Computed values

an estimate of Ce³⁺'s light (r2SCAN+U ΔSCF and a learned potential's force constants, scaled to measurement) run on Ba2CdBr6 (P21/c) finished: estimated energy of Ce³⁺'s 5d-4f emission = 3.54 eV
HSE06 run on Ba2Zn(PO4)2 (P-3m1) finished: calculated band gap = 6.29 eV
r²SCAN run on RhPt2 (Immm), (110) surface finished: work function = 5.47 eV
r²SCAN run on Sr4InO5 (I4) finished: shear modulus = 46 GPa, Young's modulus = 118 GPa
r2SCAN+rVV10 run on Co(ClO4)2 (R-3) (remark: the magnetic order is undecided) finished: largest atomic moment = 2.59 μB, magnetisation = 0.25 T, lead of parallel spins over the best other order = 0.0 meV per magnetic atom
r²SCAN run on Zr3InN (Pm-3m), (211)-oriented surface finished: surface energy = 1.73 J/m2
r²SCAN run on ringwoodite (Mg2SiO4), (110)-oriented surface finished: surface energy = 1.94 J/m2
r²SCAN run on AgZnInTe3 (C2221), (130)-oriented surface finished: ionization energy = 5.34 eV
r²SCAN run on TiV3C2As2 (P3m1), (10-13)-oriented surface finished: surface energy = 1.83 J/m2
r²SCAN run on Ni4Ga3Si (Im-3m) finished: density = 8.43 g/cm³, energy above competing phases = 118 meV/atom, cohesive energy = 4.32 eV/atom, states at Fermi level = 0.34 per eV per atom
r2SCAN+rVV10 run on Co2Sn13 (P-1) finished: bulk modulus = 58 GPa
r²SCAN run on YZnGa (P63/mmc) finished: shear modulus = 62 GPa, Young's modulus = 147 GPa
r²SCAN run on Ca5Sn2As6 (Pbam), (110)-oriented surface finished: surface energy = 0.68 J/m2
r2SCAN+rVV10, for its lowest face run on Nb2Te3 (C2/m) finished: surface energy = 0.25 J/m², work function = 4.73 eV
r2SCAN+rVV10 run on Zn3WO6 (R3) finished: bulk modulus = 156 GPa
r2SCAN+rVV10 run on Bi2NiO6 (P321) finished: volume = 12.5 Å³/atom
r²SCAN run on CdZn7Se8 (F-43m) finished: electronic permittivity by r2SCAN = 6.45
DD-r2SCANH with spin-orbit coupling run on thortveitite-type Mg2As2O7 finished: calculated band gap = 7.56 eV
r²SCAN run on Y2GeO2 (I4/mmm), (100)-oriented surface finished: work function = 3.37 eV
LDA run on SrGdBi (I4/mmm) finished: formation energy = -0.80 eV/atom
r²SCAN run on ZrCuSiAs (P4/nmm), (110)-oriented surface finished: work function = 4.21 eV
r²SCAN run on FeB-type TiSi (Pnma), dilute Ta solute finished: heat of solution of Ta = -1.07 eV, heat of solution of Ta at saturation = 0.04 eV, change of volume by one atom of Ta = 0.4 Å³
r²SCAN run on YIrSi3 (I4mm) finished: shear modulus = 66 GPa, Young's modulus = 170 GPa
r²SCAN run on Fe3Ni3P2 (C2) finished: largest atomic moment = 2.77 μB, magnetisation = 0.00 T, size of the spin polarisation at Fermi level = 0.00 %, lead of parallel spins over the best other order = -9 meV per magnetic atom